Computed values

gold (Au) (space group Fm-3m), unsupported nanowire of diameter 1.33 nm with its axis along [110], made, 23 atoms per unit cell, T = 300 K, transport along the wire axis by RPBE on rescaled r2SCAN geometries (remark: not checked against measurements) => Sharvin conductance 16.9 G₀, Sharvin conductance per unit area 0.913 ×10¹⁵ S/m², ballistic conductance per unit area relative to bulk 1.05, conductivity normalised by its bulk value at the same constant τ 1.02